According to ωB97M-V//ωB97X-D3(BJ), gaseous GeH3(vinyl) (name: vinylgermane) (remark: not checked against measurements) has a vertical ionization energy of 10.16 eV and an adiabatic ionization energy of 9.55 eV.
According to harmonic transition-state theory on rev-vdW-DF2, bond cleavage in adsorbed SiClOH yielding SiOH* + Cl* on the Mo/Si termination of tetragonal MoSi2(110) (remark: this method missed its lab check on barriers) has a log10 of the forward rate constant in s⁻¹ (200 °C) of 12.4, a log10 of the forward rate constant in s⁻¹ (300 °C) of 12.4, a log10 of the forward rate constant in s⁻¹ (400 °C) of 12.3 and a log10 of the backward rate constant in s⁻¹ (300 °C, per site at unit coverages) of 10.1.
At the ωB97M-V/SMD//B3LYP-D4 level, the splitting of the Si–Si bond of the Si model cluster Si(SiH3)F2-SiH3 by HF acting with HCl under aqueous conditions (3 additional explicit water molecules, 1 M preassociated etchant, associative pathway) (remark: this method missed its lab check) shows a Gibbs energy of the reactant complex relative to the separated reactants (25 °C) of 20.5 kJ/mol, a Gibbs energy of the first transition state relative to the separated reactants (Si-F forms and H transfer, 25 °C) of 41.4 kJ/mol, a Gibbs energy of the intermediate relative to the separated reactants (adduct, 25 °C) of 35.7 kJ/mol, a Gibbs energy of the second transition state relative to the separated reactants (Si-Si breaks and H transfer, 25 °C) of 104.9 kJ/mol and a Gibbs energy of the product complex relative to the separated reactants (25 °C) of -106.4 kJ/mol.
According to PBEsol ΔSCF on r2SCAN+rVV10 geometries, a Si atom (bonded to 2 F, and to O and Ir of the surface) of intact adsorbed SiF2 on Ir(111)-(2×2)-O (θ = 1/4, fcc sites) (adsorbed at a surface density of 0.98 × 10¹⁴ per cm²) (remark: not checked against measurements; a bond of the surface opens) has a core-level Si 2p3/2 binding-energy shift (relative to Si bonded to 2 F in gaseous SiF2, after adding the adsorbate-free surface's work function) of -3.95 eV.
According to scalar-relativistic MP2, the titanium–tellurium neutral-atom pair in isolation (lowest unrestricted SCF solution located) (remark: unlike r2SCAN's) has a net number of unpaired spins (1.1 Å apart) of 0.00 and a net number of unpaired spins (1.8 Å apart) of 0.00.
According to optB88-vdW//rev-vdW-DF2, the (110) facet of TiSi2 [Fddd] (outer planes as cut: Ti2/Si2/Si2/Ti2 at depths of 0.0/0.7/1.4/2.1 Å, axes: 4.8 × 8.3 × 8.5 Å) (remark: not checked against measurements; in this method the crystal is unstable against its neighbouring phases) has a surface energy (at mid-range chemical potentials) of 2.57 J/m².
According to ωB97M-V//ωB97X-D3(BJ), the dissociation of gaseous Mo(CO)3(PH3)⁻ into Mo(CO)2(PH3)⁻ and CO (remark: not checked against measurements) has a dissociation energy at 0 K of 2.06 eV.
According to r2SCAN+rVV10, the reaction Si-O + HCl → Si-Cl + H-O of one molecule with one Si-O bond in FSG (SiOF) with 7 at.% F (modeled as Si36F8O68) (product of attack on Si with 4 O ligands, at one bond of length 1.63 Å selected for a low TS, leaving O attached to 2 Si at 132° relative to the bond) (remark: the glass is a bond-switching model) has a Bader charge of the attacked Si of 3.20 e, a Bader charge of the leaving O of -1.47 e, a Bader charge of the molecule's Cl of -0.75 e and a Bader charge of the transferred H of 0.66 e.
According to HSE06, a-Ga-Zn-O (Ga:Zn = 1:1) containing an H_i defect (remark: a learned potential made the glass; not checked against measurements) has a standard deviation over sites of the lowest single-hop barrier (charge +1, the proton moves to another O) of 0.29 eV.
According to rev-vdW-DF2, a single Ge adatom on bare Ge(100), with buckled dimers (p(2×2)) (remark: not checked against measurements) has an adsorption energy from the free atom (negative if bound) of -3.340 eV.
At the rev-vdW-DF2//r2SCAN+rVV10 level, the reaction MoO2Cl2 → MoO2Cl* + Cl* at a full inhibitor layer of ethanethiol (bound by EtSH → C2H5S* + ½ H2; 5.9 per nm²), less one molecule per cell, on bare Mo(110) (1.54 nm² cell) (remark: not checked against measurements; from a constrained structure, not a true saddle; the top may be a constrained point on the way into the layer) shows a transition-state energy (relative to the separated reactants) of -0.82 eV.
At the r2SCAN level, a substitutional tantalum impurity at the yttrium site (TaY) in cubic Y2O3 [Ia-3] (Wyckoff position 24d, coordinated by 6 O at an average distance of 2.28 Å) shows a Bader charge of the Ta atom (defect charge +2) of 2.99 e, a Bader charge of the Ta atom (defect charge 0) of 2.03 e and a Bader charge of the Ta atom (defect charge -1) of 1.59 e.
At the r2SCAN level, an O atom (bonded to 3 In; to 4 In without the defect; 2.65 Å from the defect) at an O vacancy holding one H (charge +1; as H on metal; the missing O was bonded to 1 In, 1 Ga and 1 Zn; nearest metals Ga at 1.8 Å, Zn at 2.0 Å, In at 2.5 Å, Zn at 3.3 Å and In at 3.8 Å) in amorphous indium gallium zinc oxide with an atomic ratio of In:Ga:Zn = 5:1:6 (remark: not checked against measurements; a learned potential made the glass; without the cell's charged background, about 0.2 eV higher per unit of positive charge; with the core hole its sign may differ) shows an initial-state O 1s binding-energy shift (relative to its element's mean in the defect-free film) of -0.14 eV and an initial-state O 1s binding-energy shift (relative to the same atom without the defect) of -0.13 eV.
According to optB88-vdW//r2SCAN+rVV10, the reaction APTES → Si(OEt)2(C3H8N)* + OEt* (APTES = (3-aminopropyl)triethoxysilane) on bare Ru(0001) slab (supercell area of 1.01 nm²) (remark: not checked against measurements) has a reaction energy (from the separated reactants to the adsorbed products) of -2.59 eV.
According to r2SCAN, a Zn atom (neighbours O at 1.82, 1.91 and 1.94 Å; nearest metal Zn at 2.87 Å; 2.49 Å from the defect) at interstitial H (charge +1; as a hydroxyl; nearest metals Zn at 2.4 Å, Zn at 2.5 Å, Zn at 2.5 Å, Zn at 2.6 Å and Ga at 2.8 Å) in amorphous indium gallium zinc oxide with an atomic ratio of In:Ga:Zn = 1:3:6 (remark: such values missed their lab check; a learned potential made the glass) has a quadrupole coupling C_Q of ⁶⁷Zn of 54.9 MHz and a field-gradient asymmetry η of 0.40.
At the ωB97M-V//ωB97X-D3(BJ) level, gaseous Sc(OH)2⁻ (singlet, anion of: dihydroxoscandium) shows an electronic energy of the triplet relative to the singlet of 0.71 eV.
According to transition-state theory on r2SCAN-D4//PBE0-D3(BJ) with Lindemann falloff, the gas-phase reaction CH3C(NH)NH2 → CH3CN + NH3 (remark: the same calculation in ωB97M-V missed its lab check on main-group rates) has a log10 of the rate constant in s⁻¹ (300 °C, in 100 Pa of N2) of -10.9.
According to LAK on r2SCAN geometries, an O atom (bonded to 3 Ga at 1.84 to 2.04 Å) in a-Ga2O3 (sample 1, generated by quenching, no defect introduced) (remark: such values missed their lab check; a learned potential made the glass) has a quadrupole coupling C_Q of ¹⁷O of 5.79 MHz.
According to one-shot HSE06 on r2SCAN+rVV10 orbitals and geometries, a freestanding (001)-oriented tetragonal ZrO2 (P42/nmc) thin film with a thickness of 2 cation layers (indexed with a = 3.6 Å, b = 3.6 Å, c = 5.2 Å, coverage of 2 H2O per 26 Å² on each surface) (remark: not checked against measurements) has an energy of the crystal that it was cut from relative to the bulk monoclinic (P21/c) phase of 96.6 meV per cation.
At the PBEsol level, a substitutional gallium impurity at the carbon site (GaC) in 4H-SiC (4H, C(h) site, charge state +1, 2 unpaired electrons) (remark: its small supercell probably lowers the symmetry; from a small supercell, whose images affect the defect strongly; sensitive to a small gap between the defect's levels) shows a stretching force constant between Ga and Si (the nearest Si) of 14.6 eV/Å², a stretching force constant between Ga and Si (the 2nd to 3rd nearest Si) of 10.2 eV/Å² and a stretching force constant between Ga and Si (the 4th nearest Si) of 11.1 eV/Å².
At the RPBE//rev-vdW-DF2 level, the reaction MoO(OH)* + H* → MoO* + H2O* on Si-terminated Mo3Si(110) (remark: the saddle is only one stage's, and another may be higher; DFT didn't follow the whole path) shows an activation barrier from the separately adsorbed reactants of 0.98 eV.
At the r2SCAN+rVV10 level, tricarbonyl(2,3-dimethylbutadiene)ruthenium adsorbed on a full inhibitor layer of (dimethylamino)trimethylsilane (bound by SiMe3(NMe2) + H* → SiC3H9* + C2H7N; 2.8 per nm²), less one molecule per cell, on amorphous SiO2 with 4.1 OH per nm² (1.45 nm² cell) (remark: not checked against measurements; one patch of a glass that a learned potential made; the slab has a lower form) shows a molecular adsorption energy (negative if bound) of -0.65 eV.
According to BEEF-vdW on rescaled rev-vdW-DF2 geometries, Al/Co-terminated CoAl(110) with one Co atom 0.2 Å below the surface replaced by Zn (remark: the same calculation in rev-vdW-DF2 missed its lab check on pure metals) has a substitution energy (Zn taken from solid Zn, Co returned to ferromagnetic solid Co) of -0.07 eV and a segregation energy (from the like site 4.1 Å deep, negative if this site is favored) of -1.81 eV.
At the r2SCAN+rVV10 level, a protonic defect bonded to O at the (100) 180° domain wall of ferroelectric orthorhombic HfO2 (space group Pca2₁) (no sign change of the tetragonal X_2⁻ mode, polar layers in register, net charge +1, defect at fractional position (0.25, 0.75, 0.25) of the nonpolar parent, O site with CN = 3, wall area 51 Å² per defect, wall migration by the shift-inside path (O stays in its cation tetrahedron)) (remark: not checked against measurements; depends on the cell's width) shows a barrier for the same area of wall without the defect of 0.308 eV.
At the r2SCAN level, a Ga atom (bonded to 4 O; 3.00 Å from the defect) at an O vacancy holding one H (charge +1; as H on metal; the missing O was bonded to 2 Ga and 1 Zn; nearest metals Ga at 1.9 Å, Zn at 2.4 Å, Ga at 2.9 Å, Ga at 3.0 Å and In at 3.5 Å) in a-InGaZnO4 (remark: not checked against measurements; a learned potential made the glass; without the cell's charged background, about 0.2 eV higher per unit of positive charge; with the core hole its sign may differ) shows an initial-state Ga 1s binding-energy shift (relative to its element's mean in the defect-free film) of 0.18 eV and an initial-state Ga 1s binding-energy shift (relative to the same atom without the defect) of 0.17 eV.
At the DD-r2SCAN level, a substitutional zinc impurity at the lanthanum site (ZnLa) in hexagonal La2O3 (total magnetic moment 2 μB for q = +1 and 1 μB for q = 0) (remark: the same atoms are lower as another defect; the host also self-traps holes; from an extrapolated curve; such barriers missed their lab check, and real ones can be far lower) shows a classical capture barrier from the configuration-coordinate curves (hole capture at charge 0) of 0.00 eV and a Marcus capture barrier (hole capture at charge 0) of 0.00 eV.
At the HSE06 level, O on C's site next to a vacancy of C in C [Fd-3m] (charge 0, spin 1, about C3v symmetry, nucleus: C with 4 C at 1.49 to 1.55 Å, 1.49 Å from the atom with the most spin, mean of 3 alike) shows a principal ¹³C hyperfine value (smallest in size) of -8.76 MHz, a principal ¹³C hyperfine value (middle in size) of -10.6 MHz, a principal ¹³C hyperfine value (largest in size) of -10.8 MHz and a core-polarization part of the isotropic ¹³C hyperfine coupling of 1.24 MHz.
According to rev-vdW-DF2, the elementary step CH3NH2* → CH3* + NH2* on NiAl(110) with mixed Al/Ni termination has a C-N distance in the transition state (breaking bond) of 2.39 Å, a magnitude of the transition state's imaginary frequency (rigid slab) of 481 cm-1, a net Bader charge on the adsorbate in the transition state of -0.50 e and a zero-point correction to the forward barrier of -0.22 eV.
At the ωB97M(2)//PBE0-D3(BJ) level, the gas-phase reaction GaH3 + H2S → GaH2(SH) + H2 (remark: not checked against measurements) shows a reaction enthalpy at 298 K of -84.6 kJ/mol.
At the scalar-relativistic CCSD(T) level, the helium–boron neutral-atom pair in isolation (most stable electronic state found, E = 0 for the dissociated atoms) (remark: not checked against measurements) shows an interaction energy (0.25 Å apart) of 217.4 eV, an interaction energy (0.3 Å apart) of 153.4 eV, an interaction energy (0.35 Å apart) of 110.2 eV, an interaction energy (0.4 Å apart) of 80.05 eV, an interaction energy (0.45 Å apart) of 58.71 eV and an interaction energy (0.5 Å apart) of 43.34 eV.
At the HSE06 on r2SCAN geometries level, an O atom (bonded to 1 In, 2 Ga and 1 Zn at 1.99 to 2.25 Å) in amorphous indium gallium zinc oxide with an atomic ratio of In:Ga:Zn = 3:1:2 (sample 7, generated by quenching, no defect introduced) (remark: such values missed their lab check; a learned potential made the glass; the sign means little, as η is near 1) shows a quadrupole coupling C_Q of ¹⁷O of -3.35 MHz.
At the r2SCAN+rVV10 level, the reaction HfCl4 → HfCl3* + Cl* (dissociative adsorption) on uncovered Co(0001) surface (surface supercell of 0.84 nm²) (remark: this method missed its lab check on barriers) shows an activation barrier (from the adsorbed state) of 0.13 eV, a transition-state energy (relative to the separated reactants) of -2.07 eV, a reverse barrier of 0.17 eV and an overall barrier (largest rise from any state to a later one) of 0.13 eV.